Calculated properties

Q: What does DFT (r2SCAN) give for the (001) MoTiSi surface (Pnma) (d_slab = 4.0 Å)?
A: The mean NN distance is 2.529 Å, the slab thickness between the outermost nuclei is 2.417 Å and the shortest interatomic distance is 2.491 Å.

Task: estimate the DFT (r2SCAN) result for the point defect Ni_i^{×} in NiIrBaAs2 (I-4m2) (25-atom supercell, referenced to the pure elements).
Answer: formation energy E_f 1.00 eV

Q: What does N12 give for In6AgZnAu4Y4Ca2 (Imm2)?
A: The density of states N(E) averaged over approximately EF ± 0.4 eV is 0.397 states/eV per atom and the mixing enthalpy with respect to Imm2 CaY2Au2AgIn3 and Imm2 CaY2Au2ZnIn3 is -3.283 meV per atom.

Q: What does PET-OMat-S (machine-learned potential) give for the point defect Ge_Si in Al3MnSc3Si2 (P31m) (on 1 of 6 sublattice sites) (remark: not the ground state)?
A: The ΔE_sub is -0.09 eV.

Q: What does r²SCAN+SOC give for the (100) surface of rubidium copper trifluoride (RbCuF3) (I4/mcm) (d_slab = 8.8 Å) (remark: doubtful: it includes the strain energy of another functional's geometry)?
A: The surface energy γ is 0.40 J m⁻².

Task: estimate the HISS result for the point defect V_Mn^{×} in Al2AgMn (P4/mmm) (32-atom supercell).
Answer: density of states N(E) averaged over approximately EF ± 0.4 eV 0.236 states/eV per atom, near-EF spin polarization -3.37 %, M_tot per cell 22.95 μB and maximum atom-resolved spin moment 3.776 μB

Q: What does SevenNet-0 (machine-learned potential) give for Ni7MnMg4 (Cmm2) (closely spaced impurity pair)?
A: The defect pairing energy (negative when pairing is favourable) is 0.319 eV.

Task: estimate the r²SCAN+rVV10 result for InIrMg2O6 (R3) (remark: not the ground state).
Answer: maximum atom-resolved spin moment 0.979 μB

Task: estimate the hybrid DFT (HSE06) result for Eu substituting for Gd in GdVO4 (I41/amd) (1 in 6).
Answer: computed HOMO-LUMO energy gap ΔEHL 2.770 eV, M_tot per cell 41 μB and maximum atom-resolved spin moment 6.843 μB

Q: What does SevenNet-0 (machine-learned potential) give for Cu substituting for Ni (next to 3 Ga, 1 La, 3 Ni and 3 Y) in LaYNi4Ga2 (P-6m2) (1 in 16)?
A: The ΔE_sub is 0.21 eV.

Task: estimate the DFT (r2SCAN) result for Pt6Te7I (R3m) (well-separated dopants).
Answer: lattice parameter a 8.009 Å, cell parameter along the c axis 37.97 Å and minimum distance between the two iodine atoms 5.437 Å

Task: estimate the LAK result for LiNaTe (P-62m).
Answer: computed largest gap near EF 3.108 eV and computed HOMO-LUMO energy gap ΔEHL 3.108 eV